Computed values

r²SCAN+rVV10 gives the reaction N-H* + B(OMe)3 → N-B(OMe)2* + MeOH (first ligand exchange) on β-Si₃N₄(0001) terminated with 6.0 NH₂ and 6.0 NH groups per nm² (simulation cell of area 1.50 nm²) a TS bond length of the new H-O bond of 1.24 angstrom, a TS bond length of the new B-N bond of 1.50 angstrom, a saddle-point distance R(N···H) of the bond broken in the reaction of 1.31 angstrom, a saddle-point distance R(B···O) of the bond broken in the reaction of 1.60 angstrom and a lower bound for the imaginary frequency ν‡ at the saddle point of 890 1/cm.